First-principles data

interstitial H in a-InGaZnO₄ at a reduced density of 5.53 g/cm³, H in a hydroxyl, charge state q = +1, hydroxyl O attached to Ga at 1.88 Å and to In at 2.18 Å, next O 1.78 Å from this H
functional: r²SCAN
remark: a learned potential made the glass; this method's wavenumbers just missed their lab check
harmonic O-H stretch wavenumber: 3296 cm-1
O-H bond length: 0.988 Å
Bader charge of H: 0.63 e